Computed values

[r²SCAN+rVV10] unpassivated, adsorbate-free Si(001) surface, 2×1, reaction SiH3CH3(g) → SiH2CH3* + H* (dissociative adsorption; SiH2CH3 goes to the Ge atom and H to the Si atom) at neighbouring atoms of two dimers in one row (bare Si and bare Ge), 2.36 nm² surface cell: TS distance between the Si and Ge atoms that become bonded = 2.87 Å, TS distance between the H and Si atoms that become bonded = 1.68 Å, transition-state interatomic distance of the Si–H bond broken in the reaction = 1.77 Å, lower bound on the TS imaginary frequency = 225 1/cm
[r²SCAN+rVV10] hydrogen-passivated germanium (111) surface, reaction SiH4(g) + H* → SiH3* + H2(g) (exchange with a surface group; the molecule's Si atom gives one of its own H atoms to the leaving group, and takes the surface's) at a surface Ge atom, 1.25 nm² surface cell: TS distance between the Si and Ge atoms that become bonded = 3.94 Å, TS distance between the Si and H atoms that become bonded = 2.68 Å, d(H–H) at the TS (bond formed) = 1.14 Å, TS bond length of the shorter of the two Si–H bonds that are cleaved = 1.52 Å, R(Si-H) in the transition-state geometry, longer of the two bonds broken = 1.65 Å, transition-state interatomic distance of the Ge–H bond broken in the reaction = 1.55 Å